Computed values

Tl-1201 (TlSr2CuO5) / r2SCAN+rVV10, from the optical spectrum / ω_p,intra: 2.18 eV
LiIn3 in I4/mmm / r2SCAN, from the optical spectrum / ω_p,intra: 8.19 eV
BaMg2In2 in I4/mmm, wavelength: 300, thickness: 10 / PBEsol, from the optical spectrum / ω_p,intra: 4.54 eV
Y8Ru4N3 in P4/mmm, wavelength: 633, thickness: 10 / r2SCAN+rVV10, from the optical spectrum / ω_p,intra: 4.16 eV
ThAsN in P4/nmm / r2SCAN+rVV10, from the optical spectrum / ω_p,intra: 5.82 eV
HfTe2Se in P21/m / r2SCAN+rVV10, from the optical spectrum / ω_p,intra: 2.18 eV
CsAgCl3 in I4/mmm / r2SCAN+rVV10, from the optical spectrum / ω_p,intra: 2.18 eV
LiMgIn2 in I4/mmm / r2SCAN, from the optical spectrum / ω_p,intra: 8.12 eV